Calculated properties

| compound | symmetry | case | functional | remark | result |
|---|---|---|---|---|---|
| CdSn4Te5(100) surface | I4/mmm, No. 139 | 8.8-Å-thick slab | HSE06 hybrid DFT | - | electron affinity 3.87 eV |
| LaYP2(10-10) surface | R-3m, No. 166 | 10.6-Å-thick slab | HSE06 hybrid DFT | - | calculated band gap 0.38 eV |
| Rb2Pt3S4(110) surface | Fmmm, No. 69 | 11.0-Å-thick slab | DFT (PBEsol) | - | work function 4.16 eV |
| Ba2CuZn3Sn4 | C222 | Bi substituting for Sn (site 1 of 3), 1 in 12 | BEEF-vdW | doubtful: it includes the strain energy of another functional's geometry | substitution energy 0.10 eV |
| Nb5Co6Pt | Immm, No. 71 | - | SevenNet-0 (machine-learned potential) | doubtful: it relaxed to a cell whose proportions differ from the given one's by over 8% | formation energy -0.11 eV per atom |
| ordered Ag2S0.5Se0.5 | P4mm, No. 99 | zinc incorporated on the silver sublattice (Zn_Ag), 1 of 16 replaced | r2SCAN meta-GGA | - | lattice constant a 5.795 Å; lattice constant c 4.122 Å; mean distance from the doped site to its 6 nearest neighbours 2.682 Å; change in volume per atom -2.012 % |
| In3Te4 | R-3m, No. 166 | bismuth incorporated on the indium sublattice (Bi_In) (site 1 of 2), 1 of 12 replaced | HSE06+D3(BJ) | - | density of states within about 0.4 eV of the Fermi level 0.247 states/eV per atom |
| ScInSnF6 | P3, No. 143 | freestanding sheet, 2L | v2-sregTM | doubtful | ionization energy 7.37 eV |
| BaMgSnAs2 | Cmc21, No. 36 | - | PET-OMat-S (machine-learned potential) | - | shear modulus (Hill average) 16.38 GPa; Young's modulus (Hill average) 41.38 GPa; Poisson's ratio (Hill average) 0.263; longitudinal speed of sound in a polycrystal 3.224 km/s; transverse speed of sound in a polycrystal 1.829 km/s; elastic Debye temperature 196.7 K |
| MgY2Zn3Cd | Cm, No. 8 | - | PET-MAD-S 1.6 (machine-learned potential) | - | formation energy -0.36 eV per atom |
| RuPt6Pd | P4/mmm | neutral Pt vacancy (next to 2 Pd, 8 Pt and 2 Ru), 32-atom cell, from the pure elements | PET-OMAD-S (machine-learned potential) | - | formation energy 1.45 eV |
| MoFe2Al(110) surface | Fm-3m, No. 225 | 6.1-Å-thick slab | DFT (PBEsol) | not the ground state | magnetic moment 0.00 μB per atom |